IrFeCa₂O₆ (C2/m, no. 12), neutral vacant O site (3-fold site), 40 atoms/cell | r2SCAN+rVV10 (remark: not the ground state; doubtful) | electronic DOS in a window of about ±0.4 eV centered on the Fermi energy: 0.314 states/eV per atom | spin polarisation of the electronic states near the Fermi level: -12.98 % | net spin magnetic moment per cell: 21.99 μ_B | largest atomic spin magnetic moment: 3.922 μ_B
K2Na3AuO4 (C2/m), neutral Na vacancy (site 1 of 2), 30-atom cell, from the pure elements | vdW-DF2 (remark: doubtful: it includes the strain energy of another functional's geometry) | E_f: 3.22 eV